Within r²SCAN, IrLuSe3 (space group Pnma) is found to have a ΔH_f of -1.05 eV/atom.

Within r²SCAN+rVV10, AuHgTeI (space group I212121) is found to have a ΔH_f of -0.14 eV/atom.

Within r²SCAN+rVV10, Cd2PoTe (space group I-42d) is found to have a ΔH_f of -0.41 eV/atom.

ThFeBr6 (space group P1) was studied in r²SCAN+U+rVV10, where its ΔH_f equals -1.50 eV/atom.

Within PBE, TlPtCs (space group Pnma) is found to have a ΔH_f of -0.08 eV/atom.

Within HSE06, Th2BaRaO6 (space group Imm2) is found to have a ΔH_f of -3.41 eV/atom.

Ac2Cs3Cl9 (space group P321) was studied in PBE, where its ΔH_f equals -2.28 eV/atom.

Within r²SCAN, AlScMg2S5 (space group P-3m1) is found to have a ΔH_f of -1.68 eV/atom.